First-principles data

Q: What does r2SCAN+rVV10 give for hexagonal Na3Bi [P63/mmc]?
A: The compression modulus is 20 GPa.

Q: What does r2SCAN+U give for monoclinic Li2TiO3?
A: The crystal density is 3.44 g/cc and the E_hull (compound itself excluded from the hull) is -55 meV/atom.
In the lab, Li2TiO3 (C2/c) shows a density of 3.42 g/cm³.